| Formula | System | Method | Remark | Forward activation barrier from the adsorbed reactant [eV] |
|---|---|---|---|---|
| CHCN* → CH* + CN* on N/Ti-terminated TiN(100) | - | RPBE//rev-vdW-DF2 | - | 2.12 |
| the reaction MoO(NH3)Cl* → MoOCl* + NH3* on Mo/N-terminated β-Mo2N(001) | - | r²SCAN+rVV10//rev-vdW-DF2 | the same calculation in rev-vdW-DF2 missed its lab check | 0.62 |
| CH3CH2O(ads) → CH3CHO(ads) + H(ads) on the Mo(110) surface | - | r²SCAN+rVV10//rev-vdW-DF2 | the same calculation in rev-vdW-DF2 missed its lab check | 0.82 |
| reaction Rh(CH3C(O)CHC(CH2)O)(cod)* → Rh(cod)* + CH3C(O)CHC(CH2)O* on Rh(211) | cod: 1,5-cyclooctadiene | rev-vdW-DF2 | this method missed its lab check | 0.75 |